When lanthanum zinc silicide (La3ZnSi) (space group No. 2) is calculated with DFT (r2SCAN), the cell volume per atom is 29 Å^3/atom.